DFT results

| formula | space group | system | functional | remark | result |
|---|---|---|---|---|---|
| zincblende SiGe | - | Oᵢ, an ordered alloy, charge 0, Cs symmetry | HSE06 at r2SCAN's lattice | - | bond length O-Si (at the defect, 64-site cell, one k-point) 1.604 Å |
| iridium | Fm3̄m | substrate-free layer, 1.09 nm thick, parallel to the (110) plane, 8 atomic layers, with 9.5 N atoms/nm² adsorbed in an ordered layer on the top face | PBEsol on rescaled r2SCAN geometries | this method missed its lab check on elements' work functions | work function (mean of the top and bottom faces) 5.27 eV |
| amorphous InGaZnO₄ | - | O atom (neighbours Zn at 2.09 Å (which has 3 O), In at 2.10 Å (6 O), In at 2.25 Å (5 O), In at 2.33 Å (6 O); 2.57 Å from the defect) at an O vacancy (charge 0; the missing O was bonded to 1 In, 1 Ga and 2 Zn; nearest metals Zn at 1.5 Å, Ga at 2.0 Å, Zn at 2.3 Å, In at 2.9 Å and Ga at 3.3 Å) | HSE06 on r2SCAN geometries | such values missed their lab check; a learned potential made the glass | quadrupole coupling C_Q of ¹⁷O 2.45 MHz; field-gradient asymmetry η 0.16 |
| gaseous TiF(NMe2)⁺ | - | doublet, cation of: (dimethylamido)fluorotitanium | ωB97X-D3(BJ) | - | zero-point energy 2.300 eV |
| gaseous GaF2(OH) | - | name: difluoro(hydroxo)gallium | binary-encounter-Bethe (BEB) theory on Hartree-Fock orbitals with an ωB97M-V threshold | not checked against measurements | electron-impact ionization rate coefficient (Maxwellian electrons, kT = 2 eV) 2e-17 m³/s; electron-impact ionization rate coefficient (Maxwellian electrons, kT = 3 eV) 2.9e-16 m³/s; electron-impact ionization rate coefficient (Maxwellian electrons, kT = 5 eV) 3.2e-15 m³/s; electron-impact ionization rate coefficient (Maxwellian electrons, kT = 10 eV) 2.5e-14 m³/s |
| clean W(110) | - | methoxo(methyl)bis(methylcyclopentadienyl)hafnium adsorbed on a full inhibitor layer of butylphosphonic acid (bound by BuPO3H2 → PC4H10O3* + ½ H2; 5.4 per nm²), 1.48 nm² cell | r2SCAN+rVV10 | - | shortest distance from the molecule's H to an inhibitor's H 2.20 Å; height of the precursor's Hf above the undisturbed layer's top heavy atom 3.1 Å; net Bader charge of the adsorbed molecule 0.01 e |
| reaction MoH2Cp2* + H* → MoHCp2* + H2* on Si-terminated tetragonal MoSi2(112) | - | - | rev-vdW-DF2 | this method puts whole depositions too far uphill | reaction energy (each species adsorbed separately) 0.07 eV |
| gallium(III) nitride | - | Nᵢ-B_Ga pair, charge +1, spin 1, about Cs symmetry, nucleus: N with 1 N at 1.27 Å, 1 B at 1.61 Å and 1 Ga at 2.12 Å, part of the defect and with the most spin | r2SCAN on HSE06 geometries | - | quadrupole coupling eQVzz/h of ¹⁴N 0.91 MHz; net spin on the atom (in its Voronoi cell) 0.805 electrons |
| a-Hf₂Si₂O₅N₂ | - | reaction Si-N + NH3 → Si-NH2 + H-N of one molecule with one Si-N bond, at one 1.78 Å bond picked for a low transition state, with the attacked Si bonded to 2 O and 2 N, and the leaving N to 1 Si and 3 Hf at angles of 98°, 112° and 136° to the bond | r2SCAN+rVV10 | a learned potential made the glass; other bonds change too | zero-point correction to the energy of the molecule beside the bond before it reacts (relative to the free gas and the empty glass) 0.17 eV; zero-point correction to the reaction energy (from the free gas and the empty glass) 0.08 eV |
| RuH(PF₂)₂(PF₃)₂(a) → Ru(PF₂)₂(PF₃)₂(a) + H(a) on the Ru(0001) facet | - | - | optB88-vdW//rev-vdW-DF2 | this method puts whole depositions too far uphill; a bond is so stretched that an adsorbate may be little more than its pieces | reaction energy (each species adsorbed separately) -0.19 eV |
| Mo cluster with 6 atoms on Cu(100) | - | lowest form found, unreacted with the surface | RPBE | the same calculation in r2SCAN+rVV10 missed its lab check; rests on an intact structure that is metastable against reacting with the surface | energy to detach one atom as an isolated adatom 2.60 eV |
| clean α-Al₂O₃(0001) | - | C atom (in CH3; bonded to 3 H, and to Al of the surface) of reacted SiHMe3 (split into C2H7Si (on Al and O) and CH3 (on Al)), coverage 0.73 per nm² | PBEsol ΔSCF on r2SCAN+rVV10 geometries | its lab check passed, but had no case like this; other products may be lower | core-level C 1s binding energy (from the vacuum level of the adsorbate-free surface, calibrated to one measured line) 288.24 eV |
| free-standing Hf₀.₅Zr₀.₅O₂ slab (parent phase: polar orthorhombic Pca21, orientation: (001), cation layers: 6) | - | polar axis c, Hf and Zr in alternate planes, with 2 H2O taken up on each face per 26 Å² cell, faces named by its polarization as cut | PBEsol on r2SCAN+rVV10 geometries | not checked against measurements; the film left that phase as it relaxed, and what it became depends on the search; sensitive to the arrangement of H | vacuum level at the polarization's positive face minus that at its negative face 0.00 eV |
| clean (110)-oriented NiAl surface | - | B atom (in B2H5; bonded to 3 H and B, and to Ni and Al of the surface) of reacted B2H6 (split into B2H5 (on Al and Ni) and H (on Ni)), coverage 1.08 per nm² | r2SCAN on r2SCAN+rVV10 geometries | other products may be lower | Bader charge of B (ground state) 1.13 e; Bader charge of B (with the core hole, counting its charge) -0.62 e; adsorbate's gain of Bader electrons with the core hole (which overstates the charge transfer) 0.89 |
| zinc(II) oxide | - | Liᵢ, in its lowest form at each charge | DD-r2SCAN | not checked against measurements | relaxation volume (charge +1, Fermi level at the valence band top) 5.7 Å³; relaxation volume (charge +1, Fermi level at the conduction band bottom) 8.2 Å³; slope of the formation energy with tensile biaxial strain in the (001) plane (charge +1, Fermi level at the valence band top) -71 meV/%; slope of the formation energy with tensile strain under uniaxial stress along [100] (charge +1, Fermi level at the valence band top) -20 meV/% |
| polar dissociation of an isolated CHBrI molecule to CHI⁺ and Br⁻ by electron impact | - | - | r2SCAN-D4//ωB97X-D3(BJ) | not checked against measurements | thermochemical threshold energy at 0 K 8.42 eV |
| elemental silicon | - | Zn_Si-C_Si pair, charge -1, spin 1/2, about Cs symmetry, nucleus: Si with 4 Si at 2.36 to 2.38 Å, 2.37 Å from the atom with the most spin, mean of 2 alike | DD-PBE0 on HSE06 geometries | the isotropic part lacks core polarization | isotropic ²⁹Si hyperfine coupling a -17.6 MHz; axial ²⁹Si hyperfine coupling b (A∥ = a + 2b) -5.55 MHz |
| gaseous CuI | - | name: copper monoiodide | CCSD(T)//ωB97X-D3(BJ) | not checked against measurements; probably a little low, as the bonds to iodine come out too short | vertical electron affinity 1.34 eV; anion vertical detachment energy 1.50 eV |
| Sr-Ti co-doped wurtzite AlN with 25% Sr and 25% Ti on the cation sites | - | stress-free, one quasi-random Al24Sr12Ti12N48 cell, single domain | r2SCAN+rVV10 | - | clamped-ion piezoelectric constant e33 -0.63 C/m²; internal-strain part of the piezoelectric constant e33 2.13 C/m²; clamped-ion elastic constant C33 327 GPa |
| titanium mononitride | Fm3̄m | substrate-free layer, 1.1 nm thick, parallel to the (111) plane, 9 atomic layers, both faces Ti-terminated, 300 K, current along [1-21] | PBEsol on rescaled r2SCAN geometries | not checked against measurements | ballistic conductance per width (Fermi level shifted by -0.2 eV) 7.13 G₀/nm; ballistic conductance per width (Fermi level shifted by -0.1 eV) 8.37 G₀/nm; ballistic conductance per width (Fermi level shifted by +0.1 eV) 9.96 G₀/nm; ballistic conductance per width (Fermi level shifted by +0.2 eV) 10.1 G₀/nm |
| Pt(MeCp)Me3 adsorbed on a free sheet of graphene | - | coverage 0.77 per nm², intact | r2SCAN+rVV10 | - | deformation energy of the surface 0.00 eV; deformation energy of the adsorbate 0.02 eV; interaction energy of the deformed adsorbate and surface -0.55 eV; nonlocal dispersion term of the adsorption energy -0.40 eV |
| the reaction Co(iPr-dad)* → Co(CH3CH(CH3)NCHCNCH(CH3)CH3)* + H* on Co/Si-terminated CoSi(100) | - | iPr-dad: 1,4-diisopropyl-1,4-diazabutadiene | rev-vdW-DF2 | this method missed its lab check; the program warned about an electronic state | activation barrier from the adsorbed reactant 0.68 eV |
| EtCpH adsorbed on Si-terminated NiSi2(111) | - | EtCpH: 1-ethylcyclopentadiene | rev-vdW-DF2 | this method missed its lab check | adsorption energy (negative if bound) -1.46 eV; formation energy (against CH4(g) and H2(g)) 5.65 eV |
| O interstitial in amorphous Ga-Zn-O (Ga:Zn = 1:5) | - | at a site where it rests at charge 0 as a peroxide ion, with O bonded to Zn at 1.93 Å, Zn at 1.95 Å, and O bonded to Zn at 1.95 Å, Ga at 1.98 Å, Fermi level at the conduction band minimum, against ½O2 | DD-PBE0 | a learned potential made the glass; not checked against measurements, and a related check on crystals missed; a single hole may be bound too weakly; one site in one model | formation energy (charge -1) 0.00 eV |
| otherwise H-terminated Ge(110) | - | band of the bend of GeH bonded to three Ge (the lower in wavenumber of 2 such; one mode per cell) at the reacting site after the step GeH3* → GeH* + H2(g) (at two bonded surface atoms (Ge-GeH3 and Ge-H)), 1.4 nm² cell | r2SCAN+rVV10 | the product may have lower forms | harmonic wavenumber 559 cm-1; harmonic wavenumber with D in place of H 398 cm-1 |
| SiO2 on relaxed Si0.25Ge0.75(001) | - | Si atom (bonded to 2 O at 1.63 to 1.64 Å, 1 Ge at 2.32 Å and 1 Si at 2.34 Å; 0.8 Å into the Si0.25Ge0.75 from the interface) in a stack | r2SCAN ΔSCF on HSE06 geometries | atoms' shifts narrowly missed their lab check; one small model of the interface; the alloy is an ordered stand-in; the frozen core made Si's shifts 12% too large in test molecules | core-level Si 2p binding-energy shift (relative to the mean line inside the Si0.25Ge0.75) 1.46 eV |
| multilayer WSe₂ (N = 4, layer sequence AbA CaC AcA CaC) | - | sites lettered from the bottom, anions in capitals | rev-vdW-DF2 with spin-orbit coupling | not checked against measurements | valence band maximum relative to the vacuum above (at K) -5.032 eV; share of the valence band maximum on layer 1 from the bottom 99 %; share of the valence band maximum on layer 2 from the bottom 1 %; share of the valence band maximum on layer 3 from the bottom 0.00 %; share of the valence band maximum on layer 4 from the bottom 0.00 %; conduction band minimum relative to the vacuum above (at 0.56 of the way from Γ to K) -4.069 eV |
| amorphous Ga₂O₃ | - | O atom (bonded to 3 Ga; 3.50 Å from the defect) at interstitial H (charge -1; as a hydroxyl; nearest metals Ga at 2.0 Å, Ga at 2.5 Å, Ga at 2.5 Å, Ga at 3.1 Å and Ga at 3.7 Å) | LAK on r2SCAN geometries | such values missed their lab check; a learned potential made the glass; metals trap two of the electrons, and in HSE06 such forms are almost never as stable as charge +1 | quadrupole coupling C_Q of ¹⁷O 4.89 MHz |
| Cu₂O(100) with a bridging OH density of 5.6 nm⁻², as a model of the native oxide on Cu | - | tetrakis(dimethylamido)hafnium adsorbed on a full inhibitor layer of acetylacetone (enol) (bound by Hacac + OH* → C5H7O2* + H2O; 2.8 per nm²), 1.43 nm² cell, gas at 10 Pa | transition-state theory on rev-vdW-DF2//r2SCAN+rVV10 | not checked against measurements; with estimated vibrations | log10 of the equilibrium fractional coverage by the intact molecule, ignoring reactions (250 °C) -11.2 |
| the reaction Mo(PhEt)2* → Mo(cyclo[C(CHCH3)CHCHCHCHCH])(PhEt)* + H* on Mo(110) precovered with 4.6 NH per nm² | - | 1.75 nm² cell, PhEt: ethylbenzene | harmonic transition-state theory on optB88-vdW//rev-vdW-DF2 | the same calculation in rev-vdW-DF2 missed its lab check on clean surfaces' barriers; may be too fast, as any rise to the separated fragments isn't counted | log10 of the forward rate constant in s⁻¹ (200 °C) 11.5; log10 of the forward rate constant in s⁻¹ (300 °C) 11.8; log10 of the forward rate constant in s⁻¹ (400 °C) 12.0 |
| a-InZnO (In:Zn = 1:3) | - | O atom (bonded to 4 Zn; 2.85 Å from the defect) at an O vacancy (charge 0; the missing O was bonded to 1 In and 3 Zn; nearest metals In at 1.7 Å, Zn at 1.8 Å, Zn at 1.9 Å, Zn at 2.3 Å and Zn at 3.4 Å) | r2SCAN meta-GGA | not checked against measurements; a learned potential made the glass; with the core hole its sign may differ | initial-state O 1s binding-energy shift (relative to its element's mean in the defect-free film) 0.23 eV; initial-state O 1s binding-energy shift (relative to the same atom without the defect) 0.25 eV |
| Ru substituting for Al at the (101)[010] symmetric tilt grain boundary in θ-CuAl2 | - | substituting for Al 1.6 Å from the boundary plane, one solute atom per 0.92 nm² | r2SCAN meta-GGA | not checked against measurements; a lower structure of the clean boundary exists | segregation energy from a substitutional site in bulk CuAl2 (negative if bound) -0.36 eV |